Simulation summary

MACE-MPA-0 (machine-learned potential) gives a neutral Br vacancy (15-fold site) in hexagonal Sr7H12Br2 [No. 174] (63-atom cell, from the pure elements) (remark: doubtful: a label or description may not fit the structure that was computed) a formation energy of 3.96 eV.
r²SCAN+rVV10 predicts that the (100) tetragonal CoIrTiGe surface [No. 119] (7.7 Å film) has a computed band gap of 0.00 eV.
PBEsol gives the (11-20) surface of La2Zr3Zn2 [R3m] (5.1 Å film) a computed band gap of 0.00 eV.
r²SCAN+D3(BJ)-ATM predicts that a neutral N vacancy in monoclinic KC2N2I [No. 12] (24-atom cell, from the pure elements) has a formation energy of 4.45 eV.
LAK gives the (001) wolframite-type WMgO4 surface (9.9 Å film) an ionization potential of 7.58 eV.
GAM gives the (10-10) hexagonal SnNi2Zr surface [No. 194] (11.0 Å film) a density of states within about 0.2 eV of the Fermi level of 0.791 states/eV per atom.
BEEF-vdW gives the (010) orthorhombic Zn2HgO3 surface [No. 43] (10.2 Å film) an ionization potential of 5.91 eV.
HSE06 predicts that a 2D slab of Nb2CuSe6 has a work function of 5.26 eV.
vdW-DF-cx gives a neutral Ta vacancy in tetragonal Pt3TaCa2Si4 [No. 115] (40-atom cell) a density of states within about 0.4 eV of the Fermi level of 0.446 states/eV per atom.
r²SCAN gives a neutral O vacancy (site 4 of 10) in Li6CuB4O10 [P1] (42-atom cell) a computed widest gap near the Fermi level of 1.904 eV and a computed gap between filled and empty levels of 0.638 eV.
HSE06 predicts that tetragonal Zr4Mg5 [No. 139] has a formation energy of 0.01 eV/atom.
LDA gives orthorhombic AlTi2O5 [No. 63] (remark: doubtful: it includes the strain energy of another functional's geometry) a formation energy of -3.42 eV/atom.